First-principles data

formula	space group	case	method	remark	pressure derivative of the migration barrier, dE_m/dP [Å^3]	biaxial strain sensitivity of the activation energy for migration, (001) plane, tension positive, signed minimum over orientations [meV/%]	highest slope of migration energy vs. tensile biaxial strain in the (001) plane among hop orientations [meV/%]	minimum strain derivative of the migration barrier over orientations, uniaxial stress along [110] (tensile strain positive) [meV/%]	(∂Em/∂ε)_max over orientations, uniaxial stress along [110], tension positive [meV/%]
zincblende GaP	F-43m	diffusion of the Sc_Ga-V_Ga complex, path: the lowest for long-range travel, charge -3	r²SCAN	a rival form or path lies close; not checked against measurements	-1.1	-42	84	-30	78